Simulation summary

* ordered Sc0.5Al0.5N [R-3m, no. 166], biaxial ε∥ = +1%, (0001) plane: LDA me* 0.33 m_0
* InGaAlP3 [P3m1, no. 156]: revTPSS me* 0.13 m_0
* Zn2SnSiO6 [R3], +2.4% biaxial strain in the (0001) plane: LDA (VWN) me* 0.24 m_0
* Ga2AlAs3 [Cm, no. 8], 50% unlike-species pairs, Cm ordering: PBE+D3(BJ) me* 0.05 m_0
* TiO2 [P3121], -0.5% uniaxial strain along [0001]: GFN1-xTB (tight binding) me* 1.99 m_0; vs measured: unstrained TiO2 (anatase, I41/amd): electron mass = 1 m_e (smallest effective mass, slightly oxygen-deficient)
* Mg2PCl [R3m]: PBE+D3 (remark: doubtful: the gap is so narrow that the bands may be inverted) me* 0.18 m_0
* ScBi2AlO6 [R-3, no. 148]: PBEsol (remark: doubtful) me* 0.52 m_0
* perovskite MgGeO3, under uniaxial strain of -1.5% in the [001] direction: PBE+D3 me* 0.36 m_0
* OsPAs [Pmn21]: PBEsol me* 0.73 m_0
* Al3As2Sb [Pm]: AM05 me* 0.13 m_0
* NaLiAl2O4 [Pc], -1% biaxial strain in the (100) plane: PBE me* 0.45 m_0
* In3AlP4 [P-43m], -1.2% biaxial strain in the (001) plane: PBE me* 0.09 m_0
* In2AlP3 [I-4m2, no. 119]: PBE+D3(BJ) me* 0.11 m_0
* YSi2TaO8 [I-4m2, no. 119]: r2SCAN+D3(BJ)-ATM me* 2.09 m_0
* GeP, free-standing 2D crystal, biaxially strained in plane by -1.2%: GLLB-SC (remark: doubtful) me* 0.29 m_0
* Ge2HfTiO6 [I4mm, no. 107]: mBJ me* 0.46 m_0
* ordered ZrS1.5Se0.5 [P-3m1, no. 164]: LDA (remark: doubtful: the gap is so narrow that the bands may be inverted) me* 0.53 m_0
* SnSeS [P3m1, no. 156]: r2SCAN+D3(BJ) me* 0.34 m_0
* WSSe [P-3m1, no. 164], (0001) in-plane biaxial strain of +2%, no out-of-plane cell relaxation: PBE+D3(BJ) (remark: doubtful: the gap is so narrow that the bands may be inverted) me* 0.49 m_0
* GaAl2N3 [Immm], +1.6% uniaxial strain along [100]: LDA (remark: doubtful) me* 0.37 m_0
* CdHgCo4O8 [F-43m, no. 216]: PBE me* 0.80 m_0
* Y2In2AlN5 [Imm2, no. 44], at 9 GPa: PBE me* 0.23 m_0
* CsLiTa2O6 [Pmm2, no. 25]: PBE (remark: doubtful) me* 0.62 m_0
* CdZnIn4O8 [F-43m, no. 216]: PBE me* 0.16 m_0
* InGaAl2O6 [R3, no. 146]: r2SCAN me* 0.32 m_0
* Cs2ZrI6 [Fm-3m]: PBE (remark: doubtful) me* 1.19 m_0
* β-GaN: r2SCAN+D3(BJ) me* 0.17 m_0; vs measured: electron mass = 0.15 m_e (zincblende, band edge)
* ordered In0.5Sc0.5N [P-4m2, no. 115]: PBE me* 0.26 m_0
* Ba2AlTaO6 [P4/mmm, no. 123]: PBEsol (remark: doubtful) me* 0.41 m_0
* Hf3SiO8 [Immm], -0.75% biaxial strain in the (100) plane: PBEsol me* 0.83 m_0
* B2AlP2Sb [P3m1]: MS2 me* 0.36 m_0
* LiPF6 [R-3, no. 148]: PBEsol me* 0.82 m_0